Calculated properties

[r2SCAN] CaSeO₄ (C2/c, No. 15): theoretical least direct gap = 1.85 eV
[HSE06] ordered Cd₀.₅Zn₀.₅Te (P4̄m2, No. 115): theoretical least direct gap = 1.82 eV